At the HSE06@PBE level, the (111) surface of K2PdCl6 [Fm-3m] (5.7 Å film) shows a calculated smallest direct gap of 2.743 eV.

At the optB86b-vdW level, SnSi$_{2}$Ge$_{3}$(100) surface [#119] (4.0-Å-thick slab passivated with hydrogen) shows a calculated smallest direct gap of 1.412 eV.